Computed values

Crystal	Space group	Case	Method	Remark	Result
ordered Cd0.5Zn0.5S	P3m1	-3% isotropic strain within the (11-20) plane	PET-OMAD-S (machine-learned potential)	without LO-TO splitting	highest optical phonon frequency at Γ 338 cm-1
In2Ag3Ge2	C2/m	-	PET-OMat-S (machine-learned potential)	doubtful	atomic volume 20.4 Å³ per atom
Fe4As	P-43m	-	r2SCAN	-	N(E) within ~0.2 eV of EF 0.938 states/eV per atom; spin polarization around the Fermi energy -15.53 %; maximum local spin moment 2.826 μ_B
Hg4Zn4S7Se	P3m1	-3% uniaxial strain along [0001]	Stillinger-Weber (force field)	-	lowest zone-centre optic mode frequency (negative when imaginary) 25.69 cm-1